Simulation summary

Mg$_\text{Ga}$ in ZnInGaO$_4$ in No. 160 was studied in r²SCAN, where its unpaired electrons (charge 0) equals 1 and its unpaired electrons (charge -1) equals 0.0.
A C atom (bonded to 3 H and In; one of 3 alike) of intact adsorbed InMe3 on SiO$_2$(101) (α-cristobalite, single SiOH: 4.9 nm⁻²) (coverage 0.61 per nm²) was studied in r²SCAN ΔSCF on r²SCAN+rVV10 geometries (remark: not checked against measurements), where its core-level C 1s binding-energy shift (relative to C bonded to 3 H and In in gaseous InMe3) equals -0.76 eV, its initial-state part of the C 1s shift (relative to C bonded to 3 H and In in gaseous InMe3) equals -0.02 eV and its final-state (screening) part of the C 1s shift (relative to C bonded to 3 H and In in gaseous InMe3) equals -0.74 eV.
Within HSE06, interstitial H in a stack of orthorhombic Hf0.5Zr0.5O2 between TiN(111) electrodes with 5.6 more O per nm² (2.2 Å from the electrode's outer plane at interface 2, 6.3×10¹³ per cm²) (remark: one site in one model; run without spin; only its sign was checked against measurements) is found to have a shift of the electron barrier (positive if the effective work function rises) of 0.11 eV.
Within scalar-relativistic r²SCAN, a pair of neutral Cl and Sc atoms in vacuum (lowest electronic state found, spin-unrestricted) is found to have a net number of unpaired spins (0.25 Å apart) of 0.00, a net number of unpaired spins (0.3 Å apart) of 2, a net number of unpaired spins (0.35 Å apart) of 0.00, a net number of unpaired spins (0.4 Å apart) of 0.00, a net number of unpaired spins (0.45 Å apart) of 0.00 and a net number of unpaired spins (0.5 Å apart) of 4.
Within LAK + Landauer transport, the Σ9 (221)[1-10] symmetric tilt grain boundary in fcc Ag (remark: the same calculation in r2SCAN missed its lab check) is found to have a specific resistance of 0.236 fΩ m², a mean electron reflection probability of 17.3 % and a Landauer conductance per area of 0.7311 ×10¹⁵ S/m².
Fd-3m Ge_(1−x)P_x with x = 1.85% (8.1×10²⁰ substitutional P atoms per cm³) (periodic array of neutral dopants, at the undoped r2SCAN lattice, no spin-orbit coupling, conduction band edge taken at L) was studied in LAK on r²SCAN geometries (remark: not checked against measurements), where its computed band gap of the undoped host equals 0.754 eV.
Rh$_\text{Hf}$ in HfZrO$_4$ in No. 7 (an ordered alloy, in its lowest form at each charge) was studied in DD-r²SCAN (remark: not checked against measurements), where its transition level above valence band (+1/0) equals 1.40 eV, its pressure coefficient of the transition level's height above the valence band (+1/0) equals -8 meV/GPa and its pressure coefficient of the transition level's depth below the conduction band (+1/0) equals 22 meV/GPa.
Within r²SCAN ΔSCF on r²SCAN+rVV10 geometries, a surface Rh atom (bonded to 9 Rh, and to Cl of the adsorbate; level with the adsorbate-free surface's top heavy atom; one of 3 alike) beside reacted HCl (split into Cl (on Rh) and H (on Rh)) on clean Rh(111) (coverage 1.01 per nm²) (remark: other products may be lower) is found to have a core-level Rh 3d5/2 binding energy (from the Fermi level, calibrated to one measured line) of 306.88 eV, a core-level Rh 3d5/2 binding-energy shift (relative to the substrate's own line) of -0.34 eV, an initial-state part of the Rh 3d5/2 shift (relative to the substrate's own line) of -0.39 eV and a final-state (screening) part of the Rh 3d5/2 shift (relative to the substrate's own line) of 0.05 eV.